Simulation summary

Crystal  Case  Functional  Remark  Quadrupole coupling C_Q of ⁶⁷Zn [MHz]
amorphous InGaZnO₄ generated with a cooling rate of 3 K/ps  Zn atom (bonded to 4 O at 1.88 to 2.02 Å), defect-free, melt-quenched sample 4  HSE06 on r²SCAN geometries  such values missed their lab check; a learned potential made the glass  -20.3